Simulation summary

With rVV10, we obtain for O substituting for F (site 4 of 6) in BaBi2F12 (P-1) (1 in 24) a net spin magnetization integrated over the cell of 1 Bohr magnetons and a highest spin magnetic moment among all atomic sites of 0.892 Bohr magnetons. With optB88-vdW, we obtain for S substituting for Se (SSe) (site 2 of 2) in NaCrSe2 (R3m) (substituted fraction x = 1/14) a net spin magnetization integrated over the cell of 21 Bohr magnetons and a highest spin magnetic moment among all atomic sites of 3.193 Bohr magnetons. Calculations on N substituting for O (NO) in Cs2RbOCl (Cmcm) (substituted fraction x = 1/6) with r2SCAN+D4 yield a net spin magnetization integrated over the cell of 1 Bohr magnetons and a highest spin magnetic moment among all atomic sites of 0.939 Bohr magnetons. Calculations on a neutral B monovacancy (VB) in K3BP2 (C2/c) (supercell size: 24 atoms) with SOGGA yield a net spin magnetization integrated over the cell of 1 Bohr magnetons and a highest spin magnetic moment among all atomic sites of 0.148 Bohr magnetons. With HLE17, we obtain for a neutral Ga monovacancy (VGa) (site 1 of 2) in In2GaP3 (R3) (supercell size: 24 atoms) (remark: doubtful: the moment doesn't fit the electron count, so bands are partly filled on this k-mesh) a net spin magnetization integrated over the cell of 2.627 Bohr magnetons and a highest spin magnetic moment among all atomic sites of 0.375 Bohr magnetons. Calculations on Cl substituting for S (ClS) in BaAu2SnS4 (I222) (substituted fraction x = 1/16) with r2SCAN+D3(BJ) yield a net spin magnetization integrated over the cell of 1 Bohr magnetons and a highest spin magnetic moment among all atomic sites of 0.192 Bohr magnetons. Calculations on Ti substituting for Y (TiY) in Ba3YSb3 (C2/c) (substituted fraction x = 1/4) with PBEsol (remark: doubtful: the moment doesn't fit the electron count, so bands are partly filled on this k-mesh) yield a net spin magnetization integrated over the cell of 0.505 Bohr magnetons and a highest spin magnetic moment among all atomic sites of 0.313 Bohr magnetons. Calculations on Sb substituting for Se (SbSe) (next to 4 Cd) in ordered Mg0.2Cd0.8Se (I-4) (substituted fraction x = 1/15) with r2SCAN yield a net spin magnetization integrated over the cell of 1 Bohr magnetons and a highest spin magnetic moment among all atomic sites of 0.317 Bohr magnetons. Calculations on Cd substituting for Al (CdAl) (site 2 of 4) in ScIn3Al4N8 (P3m1) (Cd doping level: 25%) with PBEsol+SOC (remark: doubtful: the moment doesn't fit the electron count, so bands are partly filled on this k-mesh) yield a net spin magnetization integrated over the cell of 0.740 Bohr magnetons, a highest spin magnetic moment among all atomic sites of 0.484 Bohr magnetons and a maximum absolute m_orb over all atomic sites of 0.006 Bohr magnetons. With r2SCAN, we obtain for a neutral As monovacancy (VAs) (site 4 of 8) in In3Ga3Al2As8 (R3m) (supercell size: 64 atoms) (remark: doubtful) a net spin magnetization integrated over the cell of 0.333 Bohr magnetons and a highest spin magnetic moment among all atomic sites of 0.053 Bohr magnetons. With r2SCAN, we obtain for Cd substituting for Tl (CdTl) (site 1 of 4) in Tl4SiS4 (Cc) (substituted fraction x = 1/16) a net spin magnetization integrated over the cell of 1 Bohr magnetons and a highest spin magnetic moment among all atomic sites of 0.184 Bohr magnetons. With LDA, we obtain for a neutral P monovacancy (VP) (site 2 of 2) in Al3N2P (Cm) (supercell size: 36 atoms) a net spin magnetization integrated over the cell of 1 Bohr magnetons and a highest spin magnetic moment among all atomic sites of 0.098 Bohr magnetons. Calculations on Sn substituting for Cd (SnCd) in chalcopyrite cadmium silicon arsenide (I-42d) (substituted fraction x = 1/8) with PBEsol (remark: doubtful) yield a net spin magnetization integrated over the cell of 0.150 Bohr magnetons and a highest spin magnetic moment among all atomic sites of 0.022 Bohr magnetons. Calculations on Sb substituting for Hg (SbHg) in Cd5HgSeTe5 (P3m1) (substituted fraction x = 1/4) with r2SCAN+D4 (remark: doubtful: the moment doesn't fit the electron count, so bands are partly filled on this k-mesh) yield a net spin magnetization integrated over the cell of 0.778 Bohr magnetons and a highest spin magnetic moment among all atomic sites of 0.323 Bohr magnetons. Calculations on N substituting for O (NO) (site 2 of 8) in SnGeSi2O8 (Pm) (N doping level: 6.25%) with LDA yield a net spin magnetization integrated over the cell of 1 Bohr magnetons and a highest spin magnetic moment among all atomic sites of 0.291 Bohr magnetons. With r2SCAN, we obtain for a neutral O monovacancy (VO) (next to 1 Hf) in Sr4HfCoO8 (Cmmm) (supercell size: 28 atoms) a net spin magnetization integrated over the cell of 8 Bohr magnetons and a highest spin magnetic moment among all atomic sites of 3.011 Bohr magnetons. With r2SCAN+rVV10, we obtain for Fe substituting for Mn in quadruple perovskite CaCu3Mn4O12 (Im-3) (12.5% Fe) a net spin magnetization integrated over the cell of 31 Bohr magnetons and a highest spin magnetic moment among all atomic sites of 3.778 Bohr magnetons. Calculations on Co substituting for Pt (site 3 of 4) in Ti2Pt9Pd (P4/mmm) (1 in 18) with r2SCAN (remark: doubtful) yield a net spin magnetization integrated over the cell of 2.837 Bohr magnetons. With WC, we obtain for a neutral La monovacancy (VLa) in MgLa2GeO6 (R-3) (supercell size: 30 atoms) a net spin magnetization integrated over the cell of 3 Bohr magnetons and a highest spin magnetic moment among all atomic sites of 0.593 Bohr magnetons. With N12, we obtain for Ti substituting for In (TiIn) in Cu2InAlS2Se2 (P1) (substituted fraction x = 1/4) a net spin magnetization integrated over the cell of 1 Bohr magnetons and a highest spin magnetic moment among all atomic sites of 0.838 Bohr magnetons. With r2SCAN, we obtain for Pb substituting for Na in NaTl2MnCl6 (I4/m) (1 in 5) a net spin magnetization integrated over the cell of 21 Bohr magnetons and a highest spin magnetic moment among all atomic sites of 3.971 Bohr magnetons. Calculations on Ti substituting for vanadium (Ti(V)) (site 2 of 2) in Sc3VO6 (R-3) (substituted fraction x = 1/4) with r2SCAN yield a net spin magnetization integrated over the cell of 7 Bohr magnetons and a highest spin magnetic moment among all atomic sites of 2.136 Bohr magnetons. Calculations on a neutral P monovacancy (VP) (site 1 of 2) in Al4P2AsSb (I-4) (supercell size: 40 atoms) with PBEsol (remark: doubtful: the moment doesn't fit the electron count, so bands are partly filled on this k-mesh) yield a net spin magnetization integrated over the cell of 0.556 Bohr magnetons and a highest spin magnetic moment among all atomic sites of 0.019 Bohr magnetons. Calculations on As substituting for O (AsO) (site 2 of 4) in α-strontium metatantalate (substituted fraction x = 1/24) with r2SCAN yield a net spin magnetization integrated over the cell of 1 Bohr magnetons and a highest spin magnetic moment among all atomic sites of 0.401 Bohr magnetons. Calculations on Sn substituting for Bi (SnBi) in LaBiAl2O6 (R32) (substituted fraction x = 1/4) with PBEsol yield a net spin magnetization integrated over the cell of 0.975 Bohr magnetons and a highest spin magnetic moment among all atomic sites of 0.302 Bohr magnetons. Calculations on a neutral H vacancy (site 4 of 4) in ZnN2H4Te (P21) (32-atom cell) with Hartree-Fock yield a net spin magnetization integrated over the cell of 1 Bohr magnetons. Calculations on a neutral Mn antisite on the As site (MnAs) (site 2 of 2) in MnHfAs2O8 (I-4m2) (supercell size: 36 atoms) with r2SCAN (remark: not the ground state) yield a net spin magnetization integrated over the cell of 17 Bohr magnetons and a highest spin magnetic moment among all atomic sites of 4.437 Bohr magnetons. Calculations on In substituting for Si (InSi) in zinc silicate phase II (substituted fraction x = 1/4) with WC yield a net spin magnetization integrated over the cell of 1 Bohr magnetons and a highest spin magnetic moment among all atomic sites of 0.123 Bohr magnetons. With SOGGA, we obtain for As substituting for Ti in tetragonal SrTiO3 (I4/mcm) (1 in 8) (remark: doubtful) a net spin magnetization integrated over the cell of 0.259 Bohr magnetons and a highest spin magnetic moment among all atomic sites of 0.056 Bohr magnetons. Calculations on Na substituting for In (NaIn) in cadmium indate (CdIn2O4) (I4_1/amd) (substituted fraction x = 1/8) with r2SCAN yield a net spin magnetization integrated over the cell of 2 Bohr magnetons and a highest spin magnetic moment among all atomic sites of 0.364 Bohr magnetons. Calculations on Bi substituting for Si (BiSi) in Ba2CuSi2O7 (P-42_1m) (substituted fraction x = 1/8) with PBEsol+U+D3(BJ) yield a net spin magnetization integrated over the cell of 5 Bohr magnetons and a highest spin magnetic moment among all atomic sites of 0.728 Bohr magnetons. Calculations on As substituting for Cu (AsCu) in delafossite ScCuO2 (R-3m) (substituted fraction x = 1/7) with PBEsol+U yield a net spin magnetization integrated over the cell of 2 Bohr magnetons.